Calculated properties

According to revPBE+D3(BJ), cubic ordered CdTe0.25Se0.75 (P-43m) has an atomic volume of 29.8 A^3/atom.